Q: What does DFT-PBEsol give for Ni substituting for Au in Rh3AuZn4 [Pmmm] (1 in 4)?
A: The substitution energy is 0.18 eV.

Q: What does DFT (LDA) give for a (0001) slab of manganese(II) nitride [No. 167] (t_film = 6.8 Å) (remark: doubtful: the result may owe much to the strain of another method's geometry)?
A: The work function φ is 5.47 eV.